Relaxed structures from a DFT study of O on C's site at the Si core of the 90° Shockley partial in SiC (F-43m)

They can include metastable forms and reference structures, such as a clean host or a free molecule. Learned potentials proposed many of the starting structures, and made any amorphous part.

The defect in the dipole's cell (C287OSi288, charge +2), relaxed in r2SCAN:
576
Lattice="15.0888 -15.1411 0.0158 16.9147 15.1411 -0.0209 0 0 12.3218" pbc="T T T"
Si 17.442 -12.258 0.023
C 12.052 -10.413 0.011
C 17.391 -10.384 0.009
Si 13.832 -9.774 0.011
C 8.444 -7.888 0.02
C 13.822 -7.88 0.007
Si 15.606 -7.248 0.006
C 15.644 -5.36 0.006
C 20.928 -5.379 0.006
Si 6.613 -4.756 0.027
Si 22.701 -4.784 0.022
Si 17.433 -4.73 0.003
C 22.754 -2.9 0.024
C 27.849 -2.916 0.008
C 6.545 -2.835 0.025
C 12.194 -2.823 0.001
C 17.538 -2.843 0.001
Si 2.886 -2.192 0.026
Si 14.037 -2.196 0.002
C 2.657 -0.299 0.019
C 14.286 -0.313 0.003
Si 0.804 0.335 0.002
C 16.272 2.212 -0.002
C 27.268 2.157 0.006
Si 18.076 2.841 -0.005
Si 29.04 2.831 -0.005
Si 12.818 2.897 -0.001
C 18.15 4.733 0.001
C 23.548 4.678 0.03
C 12.861 4.762 0.005
Si 19.946 5.348 0.006
Si 25.351 5.321 0.007
Si 14.626 5.377 0.003
C 9.338 7.241 -0.004
C 14.636 7.256 0.006
C 19.965 7.251 0.004
Si 11.104 7.853 0.019
Si 16.4 7.888 0.001
Si 21.753 7.867 0.011
C 11.083 9.714 0.047
C 16.369 9.779 -0.004
C 21.734 9.78 0.002
Si 12.828 10.355 0.006
Si 18.129 10.411 -0.002
C 18.049 12.307 -0.017
Si 14.472 12.909 -0.017
Si 6.067 0.414 0.073
Si 10.903 0.494 0.126
Si 23.542 2.75 0.066
Si 24.524 -2.324 0.171
C 25.059 -0.5 0.607
Si 8.791 0.5 1.167
C 26.593 -0.494 1.317
C 13.052 -12.934 1.547
C 14.736 -10.402 1.549
C 20.028 -10.363 1.528
C 11.129 -7.886 1.549
C 16.489 -7.879 1.546
C 21.775 -7.88 1.537
Si 12.929 -7.252 1.549
Si 18.26 -7.244 1.544
C 12.965 -5.351 1.548
C 18.292 -5.366 1.543
Si 20.068 -4.75 1.545
Si 9.374 -4.669 1.512
Si 14.773 -4.726 1.547
C 20.15 -2.868 1.54
C 14.878 -2.835 1.548
C 9.406 -2.734 1.451
Si 11.343 -2.15 1.527
Si 16.697 -2.202 1.539
C 22.172 -0.382 1.489
C 16.932 -0.317 1.526
Si 18.759 0.311 1.498
Si 30.173 0.315 1.51
C 3.253 2.237 1.534
C 13.639 2.22 1.54
C 18.957 2.199 1.528
C 8.437 2.314 1.461
Si 20.792 2.801 1.534
Si 4.969 2.919 1.525
Si 10.197 2.948 1.525
Si 15.421 2.851 1.54
C 15.491 4.737 1.542
C 20.844 4.707 1.544
C 26.243 4.664 1.541
C 10.214 4.793 1.537
Si 6.695 5.409 1.509
Si 11.987 5.381 1.544
Si 17.271 5.366 1.541
C 17.289 7.259 1.542
Si 13.747 7.873 1.547
Si 19.068 7.885 1.543
C 13.716 9.75 1.548
C 19.042 9.786 1.538
Si 15.463 10.395 1.538
Si 20.817 10.419 1.544
C 15.378 12.282 1.523
Si 17.113 12.931 1.526
C 16.901 14.823 1.515
Si 14.807 -12.288 1.554
Si 11.129 -9.805 1.553
Si 16.499 -9.76 1.551
Si 7.546 -7.25 1.565
Si 23.547 -7.291 1.55
C 23.543 -5.445 1.559
C 7.556 -5.309 1.559
Si 25.293 -4.838 1.625
C 3.827 -2.817 1.559
Si 21.925 -2.272 1.554
Si 26.967 -2.33 1.555
Si 5.6 -2.158 1.583
C 5.317 -0.265 1.593
C 11.738 -0.294 1.583
Si 13.493 0.332 1.557
Si 3.468 0.36 1.577
Si 26.267 2.723 1.553
Si 22.652 5.319 1.57
C 11.987 7.243 1.556
C 22.667 7.247 1.552
C 25.266 -2.995 1.715
C 24.383 2.105 1.657
Si 23.92 0.23 1.87
C 9.08 -0.277 2.89
Si 8.601 -2.105 3.025
C 29.285 -0.336 3.011
Si 21.34 0.267 3.019
Si 27.402 0.264 2.963
Si 7.573 2.953 3.015
C 7.576 4.802 3.041
C 15.711 -12.924 3.09
Si 17.454 -12.276 3.098
C 12.049 -10.421 3.09
C 17.392 -10.397 3.087
Si 13.83 -9.778 3.089
Si 19.145 -9.753 3.082
C 8.443 -7.888 3.1
C 13.822 -7.885 3.087
C 19.131 -7.885 3.082
Si 15.606 -7.25 3.086
Si 20.895 -7.269 3.08
Si 10.237 -7.235 3.086
C 15.645 -5.363 3.084
C 20.904 -5.415 3.084
C 10.256 -5.302 3.073
Si 22.671 -4.844 3.092
Si 12.083 -4.703 3.087
Si 17.432 -4.731 3.083
Si 6.65 -4.647 3.1
C 22.677 -3.02 3.089
C 27.852 -2.903 3.102
C 12.161 -2.804 3.095
C 17.534 -2.845 3.08
C 6.643 -2.669 3.092
Si 2.862 -2.2 3.096
Si 14.026 -2.189 3.09
Si 19.326 -2.222 3.077
C 2.623 -0.307 3.088
C 14.286 -0.307 3.109
C 19.544 -0.335 3.056
Si 0.818 0.329 3.074
Si 16.1 0.325 3.084
Si 10.86 0.351 3.091
C 11.006 2.237 3.059
C 16.279 2.212 3.077
C 21.656 2.156 3.097
C 27.243 2.162 3.065
C 5.815 2.35 3.065
Si 18.083 2.839 3.073
Si 29.029 2.82 3.062
Si 12.786 2.857 3.076
C 12.842 4.735 3.083
C 18.156 4.735 3.079
C 23.545 4.678 3.13
Si 25.351 5.32 3.089
Si 9.341 5.402 3.074
Si 14.616 5.363 3.082
Si 19.953 5.353 3.083
C 14.627 7.244 3.085
C 9.337 7.252 3.082
C 19.975 7.263 3.081
Si 11.107 7.848 3.102
Si 16.394 7.88 3.082
Si 21.769 7.896 3.088
C 11.092 9.699 3.129
C 16.361 9.77 3.078
C 21.762 9.826 3.078
Si 12.828 10.358 3.095
Si 18.121 10.403 3.077
C 18.028 12.295 3.066
Si 14.467 12.917 3.056
Si 6.011 0.506 3.222
Si 23.531 2.752 3.187
Si 24.358 -2.348 3.268
C 23.845 -0.514 3.732
Si 8.104 0.513 4.252
C 22.305 -0.502 4.405
C 26.738 -0.381 4.549
C 8.431 2.32 4.548
C 13.036 -12.938 4.623
Si 14.801 -12.295 4.628
C 14.732 -10.407 4.629
C 20.027 -10.362 4.629
Si 11.147 -9.782 4.63
Si 16.498 -9.766 4.627
C 11.139 -7.873 4.624
C 16.487 -7.883 4.626
C 21.777 -7.879 4.62
Si 23.547 -7.281 4.637
Si 7.542 -7.239 4.639
Si 12.934 -7.247 4.625
Si 18.257 -7.249 4.622
C 12.971 -5.35 4.622
C 18.287 -5.373 4.623
C 23.545 -5.428 4.645
C 7.548 -5.301 4.636
Si 20.061 -4.764 4.623
Si 9.365 -4.666 4.625
Si 14.776 -4.727 4.624
C 20.136 -2.892 4.621
C 3.807 -2.833 4.626
C 14.883 -2.839 4.623
C 9.398 -2.734 4.62
Si 21.908 -2.329 4.611
Si 26.962 -2.273 4.633
Si 16.699 -2.202 4.621
Si 5.571 -2.148 4.632
C 16.933 -0.317 4.62
Si 3.412 0.341 4.648
Si 13.433 0.343 4.646
Si 18.739 0.315 4.603
Si 30.151 0.311 4.572
C 3.248 2.231 4.622
C 13.629 2.222 4.62
C 18.945 2.205 4.617
Si 15.419 2.847 4.617
Si 20.772 2.816 4.621
Si 26.338 2.803 4.638
Si 4.97 2.915 4.619
Si 10.191 2.905 4.597
C 15.489 4.735 4.621
C 20.837 4.719 4.628
C 26.279 4.709 4.623
C 10.211 4.767 4.608
Si 6.696 5.406 4.593
Si 11.982 5.372 4.626
Si 17.271 5.363 4.619
C 11.985 7.236 4.638
C 17.288 7.255 4.621
C 22.663 7.257 4.632
Si 13.746 7.867 4.627
Si 19.067 7.881 4.621
C 13.717 9.742 4.628
C 19.037 9.779 4.615
Si 15.461 10.395 4.617
Si 20.811 10.415 4.616
C 15.372 12.286 4.603
Si 17.107 12.931 4.603
C 16.892 14.825 4.586
Si 25.302 -4.826 4.684
C 25.281 -2.975 4.74
Si 11.296 -2.153 4.651
C 5.156 -0.284 4.687
C 11.564 -0.269 4.693
C 24.557 2.14 4.742
Si 22.645 5.334 4.65
Si 24.989 0.257 4.955
C 7.816 -0.284 5.962
Si 21.512 0.258 6.048
Si 8.322 -2.138 6.094
C 19.632 -0.337 6.102
C 29.367 -0.339 6.129
Si 27.567 0.263 6.083
C 21.688 2.157 6.138
C 5.867 2.256 6.146
Si 7.583 2.942 6.099
C 7.575 4.792 6.127
Si 9.343 5.391 6.146
C 18.033 12.298 6.148
Si 14.472 12.908 6.145
C 15.705 -12.923 6.171
Si 17.447 -12.274 6.167
C 12.052 -10.414 6.172
C 17.391 -10.392 6.167
Si 13.832 -9.774 6.17
Si 19.143 -9.733 6.159
C 8.443 -7.884 6.177
C 13.822 -7.88 6.167
C 19.136 -7.866 6.162
Si 10.242 -7.243 6.165
Si 15.606 -7.248 6.166
Si 20.906 -7.249 6.16
C 15.644 -5.36 6.166
C 20.928 -5.379 6.166
C 10.271 -5.328 6.151
Si 22.701 -4.785 6.183
Si 6.598 -4.701 6.17
Si 12.093 -4.715 6.162
Si 17.433 -4.73 6.163
C 22.755 -2.9 6.185
C 27.849 -2.917 6.17
C 6.524 -2.803 6.173
C 12.193 -2.823 6.16
C 17.538 -2.843 6.161
Si 2.87 -2.197 6.169
Si 14.035 -2.195 6.162
Si 19.338 -2.219 6.153
C 2.617 -0.307 6.198
C 14.284 -0.312 6.165
Si 0.806 0.328 6.164
Si 16.089 0.325 6.152
Si 6.051 0.368 6.18
C 16.272 2.212 6.159
C 27.268 2.157 6.167
C 11.063 2.345 6.153
Si 18.076 2.842 6.155
Si 23.542 2.751 6.227
Si 29.04 2.831 6.155
Si 12.821 2.9 6.16
C 18.15 4.733 6.162
C 23.548 4.68 6.19
C 12.863 4.764 6.166
Si 25.35 5.324 6.166
Si 14.627 5.378 6.163
Si 19.947 5.35 6.166
C 9.339 7.242 6.158
C 14.635 7.255 6.167
C 19.965 7.252 6.164
Si 11.104 7.853 6.18
Si 16.398 7.886 6.161
Si 21.753 7.88 6.168
C 11.083 9.715 6.209
C 16.364 9.775 6.158
C 21.731 9.788 6.159
Si 12.828 10.355 6.167
Si 18.125 10.406 6.153
Si 24.525 -2.324 6.332
Si 10.911 0.502 6.296
C 25.059 -0.5 6.768
Si 8.808 0.512 7.32
C 26.593 -0.494 7.478
C 9.41 -2.733 7.61
C 22.172 -0.382 7.65
C 8.44 2.323 7.626
C 13.052 -12.933 7.709
Si 14.806 -12.288 7.708
C 14.736 -10.402 7.709
C 20.027 -10.36 7.69
Si 11.129 -9.805 7.713
Si 16.499 -9.76 7.704
C 11.129 -7.886 7.708
C 16.489 -7.878 7.705
C 21.775 -7.879 7.698
Si 12.929 -7.252 7.708
Si 23.547 -7.29 7.71
Si 7.546 -7.249 7.718
Si 18.26 -7.243 7.703
C 12.966 -5.351 7.708
C 18.292 -5.365 7.704
C 23.543 -5.445 7.72
C 7.555 -5.304 7.703
Si 9.375 -4.666 7.669
Si 14.773 -4.727 7.706
Si 20.068 -4.75 7.706
C 20.15 -2.868 7.7
C 3.827 -2.814 7.717
C 14.878 -2.835 7.708
Si 21.925 -2.272 7.714
Si 26.967 -2.33 7.717
Si 5.601 -2.154 7.721
Si 11.346 -2.152 7.686
Si 16.698 -2.202 7.7
C 16.932 -0.316 7.687
Si 13.495 0.331 7.721
Si 18.76 0.311 7.659
Si 30.172 0.315 7.675
Si 3.47 0.363 7.716
C 3.254 2.239 7.694
C 13.64 2.22 7.702
C 18.957 2.2 7.689
Si 26.267 2.723 7.713
Si 20.792 2.801 7.695
Si 4.971 2.922 7.664
Si 15.422 2.851 7.701
Si 10.198 2.952 7.683
C 15.491 4.737 7.703
C 20.844 4.708 7.704
C 26.243 4.664 7.7
C 10.216 4.796 7.699
Si 22.652 5.319 7.729
Si 6.695 5.411 7.665
Si 11.988 5.383 7.705
Si 17.272 5.366 7.702
C 11.988 7.244 7.717
C 22.667 7.248 7.71
C 17.29 7.26 7.703
Si 13.748 7.874 7.708
Si 19.068 7.886 7.701
C 13.716 9.751 7.711
C 19.043 9.787 7.698
Si 15.463 10.396 7.698
Si 20.817 10.421 7.691
C 15.378 12.283 7.688
Si 17.113 12.932 7.685
C 16.899 14.824 7.685
Si 25.293 -4.837 7.786
C 5.33 -0.262 7.808
C 11.741 -0.299 7.752
C 24.383 2.106 7.818
C 25.266 -2.995 7.877
Si 23.92 0.23 8.03
C 9.055 -0.27 9.06
Si 27.4 0.264 9.125
Si 17.448 -12.259 9.241
C 17.391 -10.389 9.246
Si 13.83 -9.778 9.248
Si 19.144 -9.745 9.237
C 13.822 -7.884 9.247
C 19.13 -7.881 9.243
Si 15.606 -7.25 9.245
Si 20.895 -7.267 9.24
Si 10.238 -7.237 9.245
C 15.645 -5.363 9.245
C 20.904 -5.414 9.245
C 10.257 -5.304 9.232
Si 6.662 -4.704 9.247
Si 12.086 -4.705 9.247
Si 17.432 -4.731 9.243
C 17.535 -2.845 9.241
C 6.66 -2.677 9.245
Si 2.878 -2.192 9.24
Si 19.327 -2.222 9.238
Si 8.63 -2.106 9.182
C 19.545 -0.335 9.217
C 29.283 -0.335 9.174
Si 0.815 0.337 9.235
Si 16.103 0.325 9.246
Si 21.34 0.267 9.179
C 11.005 2.237 9.22
C 16.28 2.213 9.239
C 27.243 2.163 9.226
C 5.81 2.357 9.224
Si 18.084 2.839 9.234
Si 29.028 2.821 9.222
Si 12.787 2.857 9.236
Si 7.583 2.963 9.17
C 12.842 4.735 9.244
C 18.156 4.735 9.24
C 7.574 4.805 9.203
Si 25.351 5.318 9.248
Si 9.343 5.404 9.233
Si 14.617 5.364 9.243
Si 19.953 5.351 9.244
C 14.629 7.246 9.246
C 9.337 7.253 9.243
C 19.975 7.262 9.242
Si 16.396 7.883 9.242
Si 21.769 7.884 9.246
C 16.366 9.775 9.239
C 21.764 9.821 9.237
Si 18.126 10.409 9.232
C 18.044 12.305 9.231
Si 14.467 12.918 9.218
C 15.713 -12.918 9.25
C 12.049 -10.421 9.25
C 8.443 -7.89 9.257
Si 22.671 -4.844 9.253
C 22.677 -3.019 9.25
C 27.852 -2.902 9.264
C 12.165 -2.806 9.256
Si 14.029 -2.19 9.251
C 2.661 -0.295 9.264
C 14.29 -0.307 9.271
Si 10.856 0.353 9.251
Si 6.023 0.545 9.34
C 21.656 2.155 9.258
Si 23.531 2.751 9.347
C 23.545 4.677 9.29
Si 11.108 7.849 9.263
C 11.092 9.7 9.291
Si 12.828 10.359 9.256
Si 24.358 -2.348 9.429
C 23.845 -0.514 9.893
Si 8.089 0.505 10.427
C 22.305 -0.502 10.566
C 26.736 -0.381 10.71
Si 30.148 0.313 10.732
C 8.421 2.31 10.709
C 16.897 14.829 10.746
C 13.037 -12.936 10.784
Si 14.8 -12.291 10.789
C 14.732 -10.404 10.79
C 20.026 -10.353 10.789
Si 11.147 -9.783 10.791
Si 16.496 -9.762 10.788
C 11.139 -7.873 10.785
C 16.486 -7.881 10.787
C 21.777 -7.876 10.782
Si 7.547 -7.257 10.8
Si 23.548 -7.279 10.798
Si 12.935 -7.247 10.786
Si 18.257 -7.247 10.783
C 12.971 -5.351 10.783
C 18.287 -5.372 10.785
C 23.545 -5.428 10.806
C 7.554 -5.318 10.797
Si 20.061 -4.763 10.784
Si 25.302 -4.825 10.845
Si 9.374 -4.675 10.785
Si 14.777 -4.727 10.785
C 20.136 -2.891 10.782
C 3.85 -2.794 10.787
C 14.885 -2.839 10.785
C 9.406 -2.737 10.781
Si 5.661 -2.463 10.785
Si 21.908 -2.328 10.772
Si 26.961 -2.272 10.794
Si 11.309 -2.156 10.811
Si 16.7 -2.202 10.782
C 11.565 -0.271 10.849
C 16.935 -0.317 10.782
O 5.083 -0.061 10.848
Si 13.437 0.343 10.806
Si 18.74 0.314 10.764
Si 3.342 0.421 10.809
C 13.629 2.222 10.781
C 18.945 2.204 10.778
C 3.243 2.264 10.782
Si 15.42 2.848 10.778
Si 20.773 2.815 10.782
Si 26.337 2.803 10.799
Si 4.972 2.94 10.777
Si 10.19 2.901 10.758
C 15.49 4.737 10.782
C 20.837 4.717 10.789
C 26.278 4.709 10.784
C 10.208 4.763 10.769
Si 22.645 5.328 10.811
Si 6.698 5.413 10.754
Si 11.981 5.37 10.786
Si 17.273 5.364 10.781
C 11.985 7.235 10.799
C 17.291 7.26 10.782
C 22.664 7.252 10.793
Si 13.747 7.867 10.788
Si 19.071 7.881 10.782
C 13.719 9.743 10.789
C 19.044 9.792 10.776
Si 15.464 10.397 10.777
Si 20.822 10.39 10.779
C 15.378 12.289 10.764
Si 17.114 12.935 10.764
C 25.28 -2.974 10.901
C 24.557 2.139 10.903
Si 24.988 0.257 11.116
C 7.766 -0.304 12.108
Si 21.512 0.258 12.21
Si 27.566 0.263 12.243
C 15.707 -12.919 12.331
Si 19.143 -9.729 12.325
C 19.136 -7.864 12.324
Si 10.243 -7.247 12.327
Si 20.906 -7.248 12.323
C 10.272 -5.33 12.314
Si 12.095 -4.716 12.324
Si 8.346 -2.156 12.259
Si 19.338 -2.219 12.314
C 19.632 -0.338 12.264
C 29.365 -0.338 12.287
Si 16.09 0.324 12.313
C 21.688 2.156 12.299
C 5.862 2.257 12.298
C 11.058 2.338 12.313
Si 7.589 2.946 12.262
C 7.572 4.791 12.287
Si 9.343 5.39 12.309
